First-principles data

1. stillwellite-type BaBPO5: r2SCAN meta-GGA centre wavenumber of the strongest Raman band 1100 cm⁻¹, % of total integrated Raman intensity in the dominant peak 15, scattering efficiency per unit path length and solid angle of the strongest Raman peak 18 ×10⁻⁹ per cm per sr, total Raman efficiency S_tot 120 ×10⁻⁹ per cm per sr, average electronic contribution to the dielectric constant 2.76
2. As1 La3 S6 (space group Cmc21): r²SCAN+rVV10 and r²SCAN centre wavenumber of the strongest Raman band 195 cm⁻¹, % of total integrated Raman intensity in the dominant peak 18, scattering efficiency per unit path length and solid angle of the strongest Raman peak 1600 ×10⁻⁹ per cm per sr, total Raman efficiency S_tot 8800 ×10⁻⁹ per cm per sr, average electronic contribution to the dielectric constant 6.13